Ni3Ti/a-Al2O3 stack by DFT (r2SCAN) (remark: a learned potential made the glass; this method failed a lab check: effective work function on HfO₂) → Φm,eff 4.170 eV
Re3Ti/a-Al2O3 stack by DFT (r2SCAN) (remark: a learned potential made the glass; this method failed a lab check: effective work function on HfO₂) → Φm,eff 3.910 eV
Pt3Pb on amorphous Al2O3 by DFT (r2SCAN) (remark: a learned potential made the glass; this method failed a lab check: effective work function on HfO₂) → Φm,eff 4.713 eV
Pt3Zr/a-SiO2 stack by DFT (r2SCAN) (remark: a learned potential made the glass) → Φm,eff 4.509 eV, separated-electrode WF 4.523 eV, unrelaxed W_sep 0.862 J m-2